DFT results

Within ωB97X-D3(BJ), the gas-phase protolysis Pt(CH3)3Cp + CH3CH2OH → Pt(CH3CH2O)(CH3)2Cp + CH4 is found to have a length of the newly formed Pt–O bond in the first product of 1.99 angstrom, a Mayer bond order of the first product's new platinum–oxygen bond of 0.72, a Hirshfeld stockholder charge on the first product's platinum atom of 0.55 e, a length of the new hydrogen–carbon bond in the second reaction product of 1.10 angstrom and a Mayer bond order (MBO) of the newly formed H–C bond in the second product of 1.00.